First-principles data

crystal, case, functional, remark, "lg of the substrate-to-substrate uptake rate ratio, Ru(0001) divided by SiOCH, T = 250 °C", "lg of the substrate-to-substrate uptake rate ratio, Ru(0001) divided by SiOCH, T = 350 °C"
bare Ru(0001) against SiOCH (modelled by methylated amorphous SiO₂ with 2.8 Si-CH₃ and 1.4 OH per nm²), "initial uptake of (2,4-dimethylpentadienyl)(ethylcyclopentadienyl)ruthenium after the inhibitor aniline (100 Pa; a full layer wherever it stays), at 10 Pa precursor", transition-state theory on r²SCAN+rVV10 (no better than guessing on published processes), "this method missed its lab check on sticking probabilities; first steps on ideal surfaces, not a film's selectivity; one patch of a glass that a learned potential made; the slab may have a lower form; this approach missed its lab check on selectivity; uptake on Ru(0001) may be too high; uptake on SiOCH is rough", 11.0, 9.5